Calculations on O_N close to the SiO2–Si3N4 interface (2.4 Å into the amorphous Si3N4 from interface 2, at a site bonded to 3 Si) with DFT (r2SCAN) (remark: one site in one model; shallow levels aren't counted) yield a stable charge across the gap of amorphous Si3N4 of 1 e.